Calculated properties

| Compound | Symmetry | Method | Bulk modulus B [GPa] |
|---|---|---|---|
| ordered Hf₀.₅Ti₀.₅GeO₄ | C2/m | r2SCAN | 240 |
| Sr-Li-Au-In compound Sr₂LiAuIn₄ | Amm2 | MACE-MPA-0 (machine-learned potential) | 33 |
| Pd-Ni compound Pd₄Ni | I4/mmm | EAM (force field) | 179 |
| ScPt5As | P4/mmm | r2SCAN | 207 |